Simulation summary

[MACE-MPA-0 (machine-learned potential)] ordered PbSe₀.₇₅Te₀.₂₅ (Pmmm, No. 47): volume = 31.6 Å³ per atom